Calculated properties

| crystal | space group | method | volume per atom [Å3/atom] |
|---|---|---|---|
| Sc<sub>2</sub>GaN<sub>3</sub> | C2/m | PET-OMAD-S (machine-learned potential) | 11 |